Computed values

a-Hf9.9La9.9Al8.5Ta7O64.8
functional: r2SCAN+rVV10
remark: a learned potential made the glass
dens.: 6.956 g cm⁻³
E: 105.589 GPa
mean cation coordination number: 6.000
average bond distance: 2.163 Å
formation energy relative to the pure elements: -3.502 eV per atom

a-Al2O3, Si atom occupying an O site (Si_O), average over sites
functional: HSE06
remark: this method failed its lab check; a learned potential made the glass
Anderson effective correlation energy U for the +1 charge state: -0.28 eV
Anderson effective correlation energy U for the 0 charge state: 1.56 eV
Anderson effective correlation energy U for the -1 charge state: -0.65 eV

a-BC:H (12 at.% B, 79 at.% C and 9 at.% H, 2.801 g/cc)
functional: r2SCAN+rVV10
remark: a learned potential made the glass; the glass is under strong stress
Cahill-Watson-Pohl minimum thermal conductivity at T = 300 K: 1.9 W/m·K
high-temperature minimum thermal conductivity (Cahill model): 5.1 W/m·K
longitudinal sound velocity: 14.5 km/s
vT: 8.77 km/s

a-Ti20.3Nb7.9Lu4.6O67.2
functional: r2SCAN+rVV10
remark: a learned potential made the glass; this method failed its lab check; its conductivities tend to be low
thermal conductivity (Allen-Feldman, 600 K): 1.11 W/m·K

a-Hf17.3Ti16O66.7
functional: r2SCAN
remark: a learned potential made the glass
dielectric constant κ (static): 25.956

a-Si29.9Ta3O67.2
functional: r2SCAN
remark: a learned potential made the glass
computed band gap Eg including band-tail states: 4.507 eV

a-Ta18.5Y9.9Hf3.5O68.1
functional: r2SCAN+rVV10
remark: a learned potential made the glass; this method failed its lab check; its conductivities tend to be low
thermal conductivity (Allen-Feldman, 600 K): 0.921 W/m·K

a-B30.2Na16.3O53.5
functional: r2SCAN+rVV10
remark: a learned potential made the glass
longitudinal sound velocity: 4.67 km/s
vT: 2.44 km/s

a-SiC:H (59 at.% Si, 13 at.% C and 28 at.% H, 1.970 g/cc)
functional: r2SCAN+rVV10
remark: a learned potential made the glass
E: 75.760 GPa
average bond distance: 2.255 Å
formation energy relative to the pure elements: 0.180 eV per atom
pressure P: -0.807 GPa

amorphous Si72Mg14Ti8Sc6 oxynitride with 23% N
functional: a learned potential
dens.: 2.683 g cm⁻³
number density of atoms: 76.695 atoms/nm³
mean cation coordination number: 4.249

amorphous Ta2O5, Ga on Ta's site
functional: HSE06
remark: this method failed its lab check; a learned potential made the glass; the carrier often lies away from the defect
standard deviation of the thermodynamic transition level ε(-2/-3) with respect to the VBM, over sites: 0.12 eV
standard deviation of the thermodynamic transition level ε(-2/-4) with respect to the VBM, over sites: 0.28 eV

cobalt-boron-phosphorus metallic glass (74 at.% Co, 19 at.% B and 7 at.% P)
functional: r2SCAN
remark: a learned potential made the glass
specific heat capacity in the harmonic approximation at 100 K: 0.227 J g⁻¹ K⁻¹
specific heat capacity in the harmonic approximation at 150 K: 0.325 J g⁻¹ K⁻¹
specific heat capacity in the harmonic approximation at 200 K: 0.385 J g⁻¹ K⁻¹
specific heat capacity in the harmonic approximation at 250 K: 0.422 J g⁻¹ K⁻¹
specific heat capacity in the harmonic approximation at 300 K: 0.447 J g⁻¹ K⁻¹
specific heat capacity in the harmonic approximation at 400 K: 0.476 J g⁻¹ K⁻¹